According to r²SCAN+rVV10 and r²SCAN, CaLaAsTe (R3m) has a largest longitudinal e of 0.18 C/m², a largest longitudinal d of 2.2 pC/N, a largest shear d of 3.7 pC/N, a size of hydrostatic d of 0.1 pC/N, a largest longitudinal g of 16.4 mV m/N and a largest thickness coupling k2 of 0.2 %.
At the r²SCAN+rVV10 and r²SCAN level, Ag₂ZnSnTeS₃ (Cm) shows a largest longitudinal e of 0.25 C/m², a largest longitudinal d of 5.8 pC/N, a largest shear d of 10.7 pC/N, a size of hydrostatic d of 0.8 pC/N, a largest longitudinal g of 58.3 mV m/N and a largest thickness coupling k2 of 0.7 %.
At the DFT (r2SCAN) level, K2PbO3 (Cmc21) shows a largest longitudinal e of 0.43 C/m², a largest longitudinal d of 16.5 pC/N, a largest shear d of 29.4 pC/N, a size of hydrostatic d of 2.0 pC/N, a largest longitudinal g of 199 mV m/N and a largest thickness coupling k2 of 3.6 %.
According to r²SCAN+rVV10 and r²SCAN, Cd₂TeSe (P4̄m2) has a largest longitudinal e of 0.16 C/m², a largest longitudinal d of 4.1 pC/N, a largest shear d of 7.4 pC/N, a size of hydrostatic d of 0.0 pC/N, a largest longitudinal g of 44.7 mV m/N and a largest thickness coupling k2 of 0.4 %.
At the r²SCAN+rVV10 and r²SCAN level, BaPdTe (I4₁md) shows a largest longitudinal e of 0.42 C/m², a largest longitudinal d of 6.3 pC/N, a largest shear d of 11.7 pC/N, a size of hydrostatic d of 0.6 pC/N, a largest longitudinal g of 41.0 mV m/N and a largest thickness coupling k2 of 1.0 %.
At the DFT (r2SCAN) level, Mg₂MoO₄(SeO₃) (P2₁) shows a largest longitudinal e of 0.34 C/m², a largest longitudinal d of 10.3 pC/N, a largest shear d of 12.9 pC/N, a size of hydrostatic d of 6.8 pC/N, a largest longitudinal g of 159 mV m/N and a largest thickness coupling k2 of 3.2 %.
At the DFT (r2SCAN) level, ZnTa₂O₆ (Imm2) shows a largest longitudinal e of 3.66 C/m², a largest longitudinal d of 24.5 pC/N, a largest shear d of 64.1 pC/N, a size of hydrostatic d of 1.3 pC/N, a largest longitudinal g of 35.8 mV m/N and a largest thickness coupling k2 of 6.2 %.
At the r²SCAN and HSE06 level, Gd₅Y₃O₁₂ (I2₁2₁2₁) shows a largest longitudinal e of 0.00 C/m², a largest longitudinal d of 0.0 pC/N, a largest shear d of 0.1 pC/N, a size of hydrostatic d of 0.0 pC/N, a largest longitudinal g of 0.1 mV m/N and a largest thickness coupling k2 of 0.0 %.
At the r²SCAN+U and HSE06 level, CoGaAlO₄ (P4₁) shows a largest longitudinal e of 0.02 C/m², a largest longitudinal d of 0.1 pC/N, a largest shear d of 0.2 pC/N, a size of hydrostatic d of 0.1 pC/N, a largest longitudinal g of 1.3 mV m/N and a largest thickness coupling k2 of 0.0 %.
According to r²SCAN+U, LiInMo₃O₈ (P3m1) has a largest longitudinal e of 0.62 C/m², a largest longitudinal d of 3.4 pC/N, a largest shear d of 7.0 pC/N, a size of hydrostatic d of 1.1 pC/N, a largest longitudinal g of 27.5 mV m/N and a largest thickness coupling k2 of 1.1 %.
According to r²SCAN+rVV10 and r²SCAN, CdS (R3m) has a largest longitudinal e of 0.48 C/m², a largest longitudinal d of 10.5 pC/N, a largest shear d of 16.2 pC/N, a size of hydrostatic d of 0.3 pC/N, a largest longitudinal g of 119 mV m/N and a largest thickness coupling k2 of 2.9 %.
At the DFT (r2SCAN) level, In₄Sn₃O₁₂ (P1) shows a largest longitudinal e of 1.06 C/m², a largest longitudinal d of 8.8 pC/N, a largest shear d of 14.8 pC/N, a size of hydrostatic d of 2.7 pC/N, a largest longitudinal g of 52.2 mV m/N and a largest thickness coupling k2 of 3.0 %.
According to DFT (r2SCAN), Ag₂SiS₃ (Cc) has a largest longitudinal e of 0.41 C/m², a largest longitudinal d of 13.3 pC/N, a largest shear d of 31.8 pC/N, a largest longitudinal g of 149 mV m/N, a largest thickness coupling k2 of 2.6 % and a largest shear thickness coupling k2 of 11.5 %.
At the r²SCAN+rVV10 and r²SCAN level, SnBSe₃ (P1) shows a largest longitudinal e of 1.05 C/m², a size of hydrostatic d of 16.1 pC/N, a largest thickness coupling k2 of 11.2 %, a largest shear thickness coupling k2 of 12.6 %, a largest clamped film e31f of 1.04 C/m² and a largest harvesting figure of 7.4 GPa.
At the r²SCAN and PBEsol+U level, Y6NiSi2S14 (P3) shows a largest longitudinal e of 2.05 C/m², a largest longitudinal d of 66.1 pC/N, a largest shear d of 72.7 pC/N, a size of hydrostatic d of 13.1 pC/N, a largest longitudinal g of 186 mV m/N and a largest thickness coupling k2 of 22.1 %.
At the DFT (r2SCAN) level, MgCO₃ (P321) shows a largest longitudinal e of 0.08 C/m², a largest longitudinal d of 0.5 pC/N, a largest shear d of 1.0 pC/N, a size of hydrostatic d of 0.0 pC/N, a largest longitudinal g of 7.4 mV m/N and a largest thickness coupling k2 of 0.0 %.
At the DFT (r2SCAN) level, Al2GeSe (I-42d) shows a largest longitudinal e of 0.26 C/m², a largest longitudinal d of 2.8 pC/N, a largest shear d of 5.4 pC/N, a size of hydrostatic d of 0.0 pC/N, a largest longitudinal g of 26.1 mV m/N and a largest thickness coupling k2 of 0.5 %.
At the DFT (r2SCAN) level, CaB₂C₆ (Fmm2) shows a largest longitudinal e of 1.03 C/m², a largest longitudinal d of 1.8 pC/N, a largest shear d of 3.1 pC/N, a size of hydrostatic d of 1.7 pC/N, a largest longitudinal g of 12.2 mV m/N and a largest thickness coupling k2 of 1.1 %.
At the r²SCAN+rVV10 and r²SCAN level, Al₄Sb₃As (P4̄3m) shows a largest longitudinal e of 0.10 C/m², a largest longitudinal d of 1.2 pC/N, a largest shear d of 2.0 pC/N, a size of hydrostatic d of 0.0 pC/N, a largest longitudinal g of 11.6 mV m/N and a largest thickness coupling k2 of 0.1 %.
At the r²SCAN+U and HSE06 level, MnCr₂TiO₆ (R3) shows a largest longitudinal e of 0.95 C/m², a largest longitudinal d of 4.5 pC/N, a largest shear d of 8.4 pC/N, a size of hydrostatic d of 0.7 pC/N, a largest longitudinal g of 32.6 mV m/N and a largest thickness coupling k2 of 1.9 %.
At the DFT (r2SCAN) level, Ta₂RuPtSn₂ (I4̄2d) shows a largest longitudinal e of 0.96 C/m², a largest longitudinal d of 5.9 pC/N, a largest shear d of 10.9 pC/N, a size of hydrostatic d of 0.0 pC/N, a largest longitudinal g of 23.4 mV m/N and a largest thickness coupling k2 of 1.3 %.
According to DFT (r2SCAN), LaP₃O₉·3H₂O (P6̄) has a largest longitudinal e of 0.18 C/m², a largest longitudinal d of 3.3 pC/N, a largest shear d of 6.6 pC/N, a size of hydrostatic d of 0.0 pC/N, a largest longitudinal g of 55.1 mV m/N and a largest thickness coupling k2 of 0.9 %.
At the r²SCAN+rVV10 and r²SCAN level, Y3Au3Bi4 (I-43d) shows a largest longitudinal e of 0.90 C/m², a largest longitudinal d of 11.1 pC/N, a largest shear d of 19.2 pC/N, a size of hydrostatic d of 0.0 pC/N, a largest longitudinal g of 31.8 mV m/N and a largest thickness coupling k2 of 1.8 %.
At the DFT (r2SCAN) level, LiBO2 (I-42d) shows a largest longitudinal e of 0.52 C/m², a largest longitudinal d of 2.3 pC/N, a largest shear d of 11.4 pC/N, a size of hydrostatic d of 0.0 pC/N, a largest longitudinal g of 32.9 mV m/N and a largest thickness coupling k2 of 1.0 %.
At the r²SCAN+rVV10 and r²SCAN level, Ag₂InAlTe₄ (I4̄) shows a largest longitudinal e of 0.12 C/m², a largest longitudinal d of 2.9 pC/N, a largest shear d of 6.5 pC/N, a size of hydrostatic d of 0.0 pC/N, a largest longitudinal g of 30.9 mV m/N and a largest thickness coupling k2 of 0.2 %.
According to DFT (r2SCAN), LaCuZnAs₂ (P3m1) has a largest longitudinal e of 0.36 C/m², a size of hydrostatic d of 1.2 pC/N and a largest thickness coupling k2 of 0.4 %.
At the PBEsol+U level, Ba5Ir2O10 (C2221) shows a largest longitudinal e of 0.08 C/m², a largest longitudinal d of 1.3 pC/N, a largest shear d of 3.5 pC/N, a size of hydrostatic d of 0.0 pC/N, a largest longitudinal g of 5.5 mV m/N and a largest thickness coupling k2 of 0.0 %.
At the r²SCAN+rVV10 and r²SCAN level, CuAlCl₄ (Pna2₁) shows a largest longitudinal e of 0.18 C/m², a largest longitudinal d of 6.4 pC/N, a largest shear d of 12.3 pC/N, a size of hydrostatic d of 2.2 pC/N, a largest longitudinal g of 153 mV m/N and a largest thickness coupling k2 of 2.1 %.
At the DFT (r2SCAN) level, Ti₃O₃N₂ (Cm) shows a largest longitudinal e of 1.34 C/m², a largest longitudinal d of 4.4 pC/N, a largest shear d of 5.0 pC/N, a size of hydrostatic d of 4.3 pC/N, a largest longitudinal g of 10.8 mV m/N and a largest thickness coupling k2 of 1.4 %.
According to r²SCAN+rVV10 and PBEsol+U, AlCrS₃ (Cmc2₁) has a largest longitudinal e of 0.11 C/m², a size of hydrostatic d of 0.7 pC/N, a largest thickness coupling k2 of 0.2 %, a largest clamped film e31f of 0.23 C/m² and a largest harvesting figure of 0.8 GPa.
At the r²SCAN+rVV10 and r²SCAN level, AgC4N3 (Ima2) shows a largest longitudinal e of 0.60 C/m² and a size of hydrostatic d of 0.8 pC/N.
According to DFT (r2SCAN), sulvanite Cu₃VS₄ (P4̄3m) has a largest longitudinal e of 0.11 C/m², a largest longitudinal d of 2.6 pC/N, a largest shear d of 4.6 pC/N, a size of hydrostatic d of 0.0 pC/N, a largest longitudinal g of 41.0 mV m/N and a largest thickness coupling k2 of 0.3 %.